Calculations on the reaction H2* → 2 H* on Ni/Si-terminated NiSi(111) precovered with 5.2 H per nm² (surface cell area 1.16 nm²) with harmonic transition-state theory on RPBE//rev-vdW-DF2 (remark: the layer rearranges into a higher form than its reference, and a lower one may exist; the search may have missed a lower arrangement of the layer) yield a log10 of the backward rate constant in s⁻¹ (300 °C, per site at unit coverages) of 9.5 and a log10 of the reaction probability per collision from the gas (300 °C, if the layer doesn't block it) of -8.0.

With harmonic transition-state theory on rev-vdW-DF2, we obtain for the reaction cyclo[CH(SiI2)CHCHCHCH]* → (Cp)* + SiI2* on Si-terminated C54-TiSi2(111) (remark: this method missed its lab check on barriers; the surface itself rearranges) a log10 of the backward rate constant in s⁻¹ (300 °C, per site at unit coverages) of 8.8.

Calculations on HCOOH* → HCO* + OH* on Mo(110) precovered with 10.7 O atoms/nm² (surface cell area 1.12 nm²) with harmonic transition-state theory on optB88-vdW//rev-vdW-DF2 (remark: the same calculation in rev-vdW-DF2 missed its lab check on clean surfaces' barriers; the layer has a lower arrangement that the search missed; the barrier may be far too high, as the path may not begin at the reactant's lowest pose; counts from the reactant's rearranged layer; the top may be too high, as its layer is in a higher form than the reactant's) yield a log10 of the backward rate constant in s⁻¹ (300 °C, per site at unit coverages) of -7.3.

With harmonic transition-state theory on rev-vdW-DF2, we obtain for the reaction Mo(NH2)(CO)* → Mo(NH2)* + CO* on Mo/N-terminated β-Mo2N(001) (remark: this method missed its lab check on barriers; a lower minimum than the products' lies just after the saddle) a log10 of the backward rate constant in s⁻¹ (300 °C, per site at unit coverages) of 10.7.

Calculations on the reaction SiIOC(CH3)(CHC(CH3)(O))* → acac* + SiI* on Si-terminated IrSi(011) (axes b < a < c) (acac: acetylacetonate) with harmonic transition-state theory on RPBE//rev-vdW-DF2 (remark: an adsorbate has partly split; a much lower path may exist) yield a log10 of the backward rate constant in s⁻¹ (300 °C, per site at unit coverages) of 13.1.

Calculations on the reaction Pt(CH3)2(cod)* → Pt(CH3)2* + cod* on Si-terminated PtSi(011) (axes b < a < c) (cod: 1,5-cyclooctadiene) with harmonic transition-state theory on rev-vdW-DF2 (remark: this method missed its lab check on barriers; a pose with a barely broken bond is lower; it probably has a faster way to split; DFT didn't follow the whole path; the saddle is mainly another motion than the bond's breaking) yield a log10 of the backward rate constant in s⁻¹ (300 °C, per site at unit coverages) of -4.5.

Calculations on surface decomposition of SiCl3N(CH3)2* to SiCl2N(CH3)2* + Cl* on the Si termination of Mo3Si(110) with harmonic transition-state theory on optB88-vdW//rev-vdW-DF2 (remark: the same calculation in rev-vdW-DF2 missed its lab check on barriers) yield a log10 of the backward rate constant in s⁻¹ (300 °C, per site at unit coverages) of -1.0 and a log10 of the reaction probability per collision from the gas (300 °C) of -3.1.

Calculations on the reaction Al(Me-amd)Cl2* → AlCl2* + Me-amd* on Al/Rh-terminated RhAl(110) (Me-amd: N,N'-dimethylacetamidinate) with harmonic transition-state theory on rev-vdW-DF2 (remark: this method missed its lab check on barriers; a lower minimum than the products' lies just after the saddle) yield a log10 of the backward rate constant in s⁻¹ (300 °C, per site at unit coverages) of 12.1.

With harmonic transition-state theory on rev-vdW-DF2, we obtain for surface decomposition of Al(CH3)2ClI* to Al(CH3)2I* + Cl* on the Al termination of Al3Ti(110) (remark: this method missed its lab check on barriers; an adsorbate has partly split; a lower path, on which other bonds change too, may exist) a log10 of the backward rate constant in s⁻¹ (300 °C, per site at unit coverages) of 6.5.

Calculations on the dissociation of adsorbed SiHN(CH3)2 into adsorbed SiN(CH3)2 and H on W(110) with harmonic transition-state theory on r2SCAN+rVV10//rev-vdW-DF2 (remark: the same calculation in rev-vdW-DF2 missed its lab check on barriers) yield a log10 of the backward rate constant in s⁻¹ (300 °C, per site at unit coverages) of 6.4.

Calculations on H loss from AlH(N(CH3)2)* to form Al(N(CH3)2)* + H* on IrAl(110) (Al/Ir-terminated) with harmonic transition-state theory on optB88-vdW//rev-vdW-DF2 (remark: the same calculation in rev-vdW-DF2 missed its lab check on barriers) yield a log10 of the backward rate constant in s⁻¹ (300 °C, per site at unit coverages) of 10.7.

Calculations on the reaction SiH2Cl2* → SiHCl2* + H* on Ir(111) with harmonic transition-state theory on rev-vdW-DF2 (remark: this method missed its lab check on barriers; it probably has a faster way to split; no saddle, as the path falls straight to the products; a reactant or product has no intact minimum) yield a log10 of the backward rate constant in s⁻¹ (300 °C, per site at unit coverages) of 3.0.

With harmonic transition-state theory on optB88-vdW//rev-vdW-DF2, we obtain for the reaction Ru(tmm)(CO)3* + O* → Ru(CH2C(CH)CH2)(CO)3* + OH* on Ru(0001) (tmm: trimethylenemethane) (remark: the same calculation in rev-vdW-DF2 missed its lab check on barriers; a ligand is bound by another atom than usual) a log10 of the backward rate constant in s⁻¹ (300 °C, per site at unit coverages) of -1.2.

Calculations on the reaction SiH3SiH2SiH2* → SiH2SiH2* + SiH3* on Ru/Si-terminated CsCl-type RuSi(110) with harmonic transition-state theory on rev-vdW-DF2 (remark: this method missed its lab check on barriers; a bond is so stretched that an adsorbate may be little more than its pieces; the saddle has no imaginary mode on a rigid slab; an earlier saddle may be higher; further bonds break past the saddle) yield a log10 of the backward rate constant in s⁻¹ (300 °C, per site at unit coverages) of 3.1.

Calculations on the dissociation of adsorbed SiI3 into adsorbed SiI2 and I on Co/Si-terminated CoSi(100) with 7.7 preadsorbed O atoms per nm² (surface cell area 1.17 nm²) with harmonic transition-state theory on rev-vdW-DF2 (remark: this method missed its lab check on clean surfaces' barriers; the surface itself rearranges; the layer rearranges into a lower form than its reference; the layer rearranges into a higher form than its reference, and a lower one may exist; the layer has a lower arrangement that the search missed; the saddle has no imaginary mode on a rigid slab; may be too fast, as any rise to the separated fragments isn't counted) yield a log10 of the backward rate constant in s⁻¹ (300 °C, per site at unit coverages) of 5.2.

With harmonic transition-state theory on r2SCAN+rVV10//rev-vdW-DF2, we obtain for the reaction HCl* → Cl* + H* on Si-terminated tetragonal MoSi2(112) precovered with 8.1 Cl per nm² (1.24 nm² cell) (remark: the same calculation in rev-vdW-DF2 missed its lab check on clean surfaces' barriers; the surface itself rearranges; the layer has a lower arrangement that the search missed; counts from the reactant's rearranged layer; the top may be too high, as its layer is in a higher form than the reactant's; may include a further rebuilding of the surface) a log10 of the backward rate constant in s⁻¹ (300 °C, per site at unit coverages) of 3.9.